DFT results

r²SCAN run on AlV4S8 (R3m) finished: density = 3.55 g/cm³, energy above competing phases = 19 meV/atom, cohesive energy = 4.71 eV/atom
HSE run on B8CdO14Sr (Pmn21) finished: calculated band gap = 5.60 eV
HSE run on Ba3Cu2O6Sc2SrTe2 (P4mm) finished: calculated band gap = 2.22 eV
r²SCAN run on PdPtSi2 (Pmn21) finished: energy of formation = -0.61 eV per atom
a learned potential, harmonic, on a structure that the potential relaxed and DFT didn't run on Al2F6KO6RbTa2 (Imm2), element: K finished: lowest optical phonon at Γ (negative if imaginary) by a learned potential = 30 cm⁻¹, highest phonon at Γ without the LO shift by a learned potential = 958 cm⁻¹, lowest phonon among the waves that double the cell (negative if imaginary) by a learned potential = 24 cm⁻¹, most imaginary phonon (negative, or 0 if there is none) by a learned potential = 0 cm⁻¹, top of the phonon spectrum by a learned potential = 985 cm⁻¹, mean phonon frequency by a learned potential = 350 cm⁻¹
r2SCAN+rVV10 run on Cs2N4SnW(100) surface (I-4) finished: surface energy = 1.00 J/m²
r²SCAN run on Cs3TiS3 (Cmce), (100) surface finished: surface energy = 0.17 J/m²
r²SCAN run on chopinite trimagnesium phosphate (P21/c) finished: hole self-trapping energy = 0.94 eV, depth of the self-trapped hole's level = 2.41 eV, depth of the level of a hole self-trapped on O = 2.41 eV
r²SCAN run on Ba3Ge3O12Y2 (Ia-3d) finished: net moment = 0.00 μB per atom
r2SCAN+U run on Cu2Mo4O16Sr3 (P-1) finished: bulk modulus = 66 GPa
HSE run on InAsO4 (Cmcm) finished: calculated band gap = 3.49 eV
r2SCANh run on N3RbZr2 (P-3m1) finished: energy of formation = -1.51 eV per atom